Computed values

1. bare (001) surface of monoclinic HfO2, surface O atom (bonded to 2 Hf, and to Ti of the adsorbate; 0.3 Å above the adsorbate-free surface's top heavy atom; one of 2 alike) beside reacted TiCl4 (split into Cl3Ti (on Hf and O) and Cl (on Hf)), surface coverage 0.95 nm⁻²: r2SCAN ΔSCF on r2SCAN+rVV10 geometries (remark: its lab check passed, but had no case like this; the surface is metastable, as it has a lower form; other products may be lower) binding energy E_b of the oxygen 1s level with respect to the vacuum level of the surface without adsorbates (calibrated to one measured line) 536.34 eV, XPS chemical shift of O 1s from the substrate component 0.30 eV, O 1s XPS shift due to initial-state effects, measured from the substrate's own peak 0.36 eV, final-state (screening) contribution to the O 1s binding energy shift from the substrate line -0.06 eV
2. α-cristobalite SiO2(101) slab bearing 4.9 single silanols (≡Si-OH) per square nanometer of surface, band of the C-N stretch of N bonded to C and Mo (mixed with the skeletal bend at C bonded to three C and N; Mo-N stretch of N bonded to C and Mo; one mode per cell) at the reacting site after the step O-H* + Mo(NtBu)2(NMe2)2 → O-Mo(NtBu)2(NMe2)* + HNMe2, supercell cross-section 1.6 nm²: GGA-PBEsol (remark: the product may have lower forms) average length of the stretching bonds 1.442 angstrom
3. bare copper (111) facet, etch step HCl(g) → Cl (on 3 Cu) + H (on 3 Cu) (HCl breaking its H-Cl bond), 0.88 nm^2 surface supercell: r2SCAN+rVV10 (remark: not checked against measurements) activation barrier relative to the adsorbed state 0.14 eV, E_TS relative to the separated reactants -0.10 eV, reverse activation barrier, E_a,rev 1.55 eV, overall barrier (largest rise from any state to a later one) 0.14 eV
4. Ruddlesden-Popper Sr3Ti2O7, (001) film at -2% biaxial strain, space group Ccce, the ideal Ruddlesden-Popper cell's axes a ≤ b: LDA (remark: the same calculation in PBEsol on the r2SCAN+rVV10 structure missed its lab check) electronic dielectric constant along a 5.61, ion-clamped dielectric constant along b 5.61, optical-frequency dielectric constant for E ∥ c 5.23